Calculated properties

DFT-HSE06 predicts that the (11-20) surface of HfTi2MoN4 (P-3m1) (4.4 Å film) (remark: doubtful: it includes the strain energy of another functional's geometry) has a surface energy of 2.61 J/m2.